First-principles data

Task: estimate the DFT (r2SCAN) result for a (10-1) slab of B4C (Cc) (remark: may be polar).
Answer: surface energy γ 2.8 J/m^2